Q: What does GGA-PBEsol give for AuAg3In2 (space group Pm)?
A: The B_0 is 97 GPa.

Task: estimate the PET-OMAD-S (machine-learned potential) result for In2N4ScY (space group P2/m, No. 10).
Answer: B_0 176 GPa

Q: What does r2SCAN+D3(BJ) give for TaTi3S4Se4 (space group P3m1)?
A: The B_0 is 44 GPa.

Q: What does MACE-MPA-0 (machine-learned potential) give for Cu2GaS4Tl (space group I-4, No. 82)?
A: The B_0 is 62 GPa.

Task: estimate the GGA-PBEsol result for AuSiSr (space group P6_3/mmc, No. 194).
Answer: B_0 69 GPa

Q: What does GGA-PBEsol give for CaF6Th (space group Fm-3m, No. 225)?
A: The B_0 is 54 GPa.

Q: What does GGA-PBEsol give for Cs2ZnCl4 (space group I4/mmm)?
A: The B_0 is 19 GPa.

Q: What does PET-OMat-S (machine-learned potential) give for Zr2RhNiCu2Al2 (space group P-4m2) (remark: doubtful: the cell is unstable against strain in DFT)?
A: The B_0 is 143 GPa.

Task: estimate the r2SCAN meta-GGA result for CdPbS3Sn (space group Pmn2_1, No. 31).
Answer: B_0 41 GPa

Task: estimate the GGA-PBEsol result for Al5RuTaTi (space group P4/mmm, No. 123).
Answer: B_0 144 GPa

Task: estimate the GGA-PBEsol result for PdSiSn2Sr (space group I4mm, No. 107).
Answer: B_0 74 GPa

Task: estimate the PET-MAD-S 1.6 (machine-learned potential) result for Al4BiGa3P6 (space group R3m, No. 160).
Answer: B_0 73 GPa

Task: estimate the GGA-PBEsol result for NbPdSi (space group I4mm).
Answer: B_0 202 GPa

Task: estimate the MACE-MPA-0 (machine-learned potential) result for CaCo2GeP (space group I4mm, No. 107).
Answer: B_0 104 GPa

Q: What does GGA-PBEsol give for HfO8Si2Sn (space group P2/m, No. 10)?
A: The B_0 is 248 GPa.

Q: What does rigid-ion Morse (force field) give for Mg6O7Zn (space group R-3m, No. 166)?
A: The B_0 is 171 GPa.

Q: What does GGA-PBEsol give for O4PtSn (space group P2/m, No. 10)?
A: The B_0 is 194 GPa.

Q: What does N12 give for C3Si2Ta (space group P3m1, No. 156)?
A: The B_0 is 225 GPa.

Task: estimate the GGA-PBEsol result for Ti4Cu (space group I4/mmm).
Answer: B_0 123 GPa

Q: What does PET-MAD-S 1.6 (machine-learned potential) give for CdHgS8Zn6 (space group P3m1, No. 156)?
A: The B_0 is 69 GPa.

Q: What does GGA-PBEsol give for MgN2Sn (space group I4_1/amd, No. 141)?
A: The B_0 is 163 GPa.

Task: estimate the GGA-PBEsol result for SnTe3 (space group P4/mmm, No. 123).
Answer: B_0 51 GPa

Q: What does MACE-MPA-0 (machine-learned potential) give for CaMgZn2Al (space group I-4m2)?
A: The B_0 is 49 GPa.

Task: estimate the GGA-PBEsol result for Mg2Pt3Zn3 (space group Amm2, No. 38).
Answer: B_0 143 GPa